Computed values

YMnCo₄ (F4̄3m, No. 216) / r²SCAN+SOC / spin magnetisation 1.38 T